Simulation summary

reaction Zr(MeCp)2(CH3)* → Zr(MeCp)(CH3)* + (MeCp)* on Al-terminated D023-ZrAl3(110) by optB88-vdW//rev-vdW-DF2 (remark: the same calculation in rev-vdW-DF2 missed its lab check; the barrier may be far too high, as the path may not begin at the reactant's lowest pose; an earlier saddle may be higher) → activation barrier from the adsorbed reactant 0.96 eV
SiH3Cl(ads) → SiH3(ads) + Cl(ads) on TaSi2(10-12) (Si termination, Si precoverage 11.8 nm⁻²), slab cell with a surface area of 1.53 nm² by r²SCAN+rVV10//rev-vdW-DF2 (remark: the same calculation in rev-vdW-DF2 missed its lab check on clean surfaces' barriers) → activation barrier from the adsorbed reactant 0.42 eV, reverse activation barrier from the separately adsorbed products 1.73 eV, energy of the transition state relative to the gas-phase reactant 0.00 eV
the reaction Ti(CH3CH(CH3)O)4* → Ti(CH3CH(CH3)O)3(CH3C(CH3)O)* + H* on Si-terminated C54-TiSi2(111) precovered with 7.7 Cl per nm², 1.82 nm² cell by RPBE//rev-vdW-DF2 (remark: the surface itself rearranges; an adsorbed state may be short-lived; the layer rearranges into a higher form than its reference, and a lower one may exist; may include a further rebuilding of the surface; the reactant is unbound in this method, so this means little) → activation barrier from the adsorbed reactant 3.01 eV
the reaction Rh(CO)2* → Rh(CO)* + CO* on Rh(100) by optB88-vdW//rev-vdW-DF2 (remark: the same calculation in rev-vdW-DF2 missed its lab check; an earlier saddle may be higher) → activation barrier from the adsorbed reactant 0.22 eV
SiHCl3* → SiCl3* + H* on Co/Si-terminated CoSi(100) with 1.9 (Cp) per nm² already adsorbed, slab cell with a surface area of 1.56 nm² by rev-vdW-DF2 (remark: this method missed its lab check on clean surfaces' barriers) → activation barrier from the adsorbed reactant 0.47 eV
CH3N(CH2)CH3* → CH3N(CH2)CH2* + H* on η2-CuAl(001) (Al/Cu-terminated, axis convention b < c < a) by r²SCAN+rVV10//rev-vdW-DF2 (remark: the same calculation in rev-vdW-DF2 missed its lab check) → activation barrier from the adsorbed reactant 1.49 eV
the reaction CN* → C* + N* on Al-terminated Ni2Al3(10-11) by r²SCAN+rVV10//rev-vdW-DF2 (remark: the same calculation in rev-vdW-DF2 missed its lab check) → activation barrier from the adsorbed reactant 1.75 eV
the reaction CH2C* → CH2* + C* on Al/Ru-terminated RuAl(110) by rev-vdW-DF2 (remark: this method missed its lab check) → activation barrier from the adsorbed reactant 1.67 eV